Task: estimate the HSE06 ΔSCF on r2SCAN geometries result for Na on Cd's site in zinc-blende CdTe (F-43m) (charge -1, atom: Te with 3 Cd at 2.79 Å and 1 Na at 2.95 Å, 2.9 Å from the defect) (remark: such values missed their lab check, which had only other elements).
Answer: Te 3d BE shift vs. pristine crystal -0.65 eV